DFT results

Task: estimate the PBEsol on rescaled r²SCAN geometries result for the interstitial-interstitial H–O complex in Al (#225) (supercell with 108 lattice sites) (remark: not checked against measurements; takes r2SCAN's k-mesh correction, which is too large for this functional).
Answer: maximum binding energy among the configurations examined (attraction positive) 0.108 eV

Q: What does r²SCAN give for a Ga atom (bonded to 5 O; 3.94 Å from the defect) at an O vacancy holding one H (charge -1; as H on metal; the missing O was bonded to 1 In and 3 Ga; nearest metals In at 2.0 Å, Ga at 2.1 Å, Ga at 2.2 Å, Ga at 2.4 Å and Ga at 3.2 Å) in In-Ga-O in the amorphous phase (In:Ga at. ratio 1:2) (remark: such values missed their lab check; a learned potential made the glass; metals trap two of the electrons, and in HSE06 such forms are almost never as stable as charge +1)?
A: The ⁷¹Ga quadrupolar coupling constant C_Q is 18.6 MHz and the quadrupolar asymmetry parameter η_Q is 0.75.